Computed values

r2SCAN predicts that the bcc Mo(110) / 7.2 C atoms per nm² / hcp Ru(0001) junction (listed from the bottom up, matched at 14:15 surface cells, strained by up to 1.4%, each crystal's close-packed rows turned from the last one's by 11°) (remark: an idealized interface; a lower structure may exist) has a q_Bader(C), interlayer average of -1.50 e, a minimum C-Mo internuclear distance of 2.02 Å and a minimum C-Ru internuclear distance of 3.12 Å.
r2SCAN gives the contact between two (001) faces of C54-phase TiSi2 with 11.9 interfacial carbon atoms per square nanometer (listed from the bottom up, close-packed rows parallel, with a the shortest axis and c the longest) (remark: an idealized interface; a lower structure may exist) a q_Bader(C), interlayer average of -2.63 e, a minimum C-Si internuclear distance of 1.81 Å and a minimum C-Ti internuclear distance of 2.27 Å.
r2SCAN gives the hcp Ru(0001) / 7.1 C atoms per nm² / fcc Rh(111) junction (listed from the bottom up, strained by up to 0.3%, close-packed rows parallel) (remark: an idealized interface; a lower structure may exist) a q_Bader(C), interlayer average of -0.70 e, a minimum C-Ru internuclear distance of 1.96 Å and a minimum C-Rh internuclear distance of 1.96 Å.